Crystal & Symmetry & Case & Theory & Remark & Result \\
\hline
orthorhombic Pt2NiMgO6 & Cmmm, no. 65 & - & r2SCAN+U & - & specific heat capacity at constant volume c_V (T = 298 K) 0.309 J/g·K \\
Zr2TiSnO8 & P2 & holes & r2SCAN with spin–orbit coupling & - & Seebeck coefficient (1e+18 cm⁻³ doping, 300 K) 724 μV/K; Seebeck coefficient (1e+19 cm⁻³ doping, 300 K) 526 μV/K; Seebeck coefficient (1e+20 cm⁻³ doping, 300 K) 332 μV/K; Seebeck coefficient (1e+21 cm⁻³ doping, 300 K) 156 μV/K \\
Y2MgTe4 & C2/m & holes & r2SCAN with spin–orbit coupling & The undoped crystal's own electrons and holes change the coefficient by 10 μV/K or more up to 10¹⁸ per cm³ at 900 K, and the second set's often at heavier doping and lower temperature too. Those values hang on the gap, and on giving electrons and holes the same relaxation time. r2SCAN usually makes a gap too narrow. HSE06 gives these bands a gap of 1.25 eV & Seebeck coefficient (1e+18 cm⁻³ doping, 600 K) 555 μV/K; Seebeck coefficient (1e+19 cm⁻³ doping, 600 K) 360 μV/K; Seebeck coefficient (1e+20 cm⁻³ doping, 600 K) 188 μV/K; Seebeck coefficient (1e+21 cm⁻³ doping, 600 K) 61 μV/K \\
half-Heusler SnPdHf & F-43m, no. 216 & - & r2SCAN with spin–orbit coupling & The undoped crystal's own electrons and holes change the coefficient by 10 μV/K or more up to 10¹⁹ per cm³ at 600 K and up to 10²⁰ at 900 K, and the second set's often at heavier doping and lower temperature too. Those values, of which some even have their sign reversed, hang on the gap, and on giving electrons and holes the same relaxation time. HSE06 gives these bands a gap of 0.57 eV & undoped Seebeck coefficient α at 300 K (scattering rate ∝ DOS) -319 μV/K; undoped Seebeck coefficient α at 600 K (scattering rate ∝ DOS) -148 μV/K; undoped Seebeck coefficient α at 900 K (scattering rate ∝ DOS) -94 μV/K \\